Simulation summary

Na8TiSn3O12 in C2, no. 5 / WC (remark: doubtful: it includes the strain energy of another functional's geometry) / ΔE_mix vs. C2/c Na2TiO3 and C2/c Na2SnO3 14.92 meV per atom